With HSE12, we obtain for orthorhombic Ti6Co2NiPd3 (space group Cmmm, no. 65) (remark: doubtful: the cell and its end members may not have kept one structure) a mixing energy relative to Ti2CoPd and Ti2NiPd in the P4/mmm structure of 0.832 meV atom⁻¹.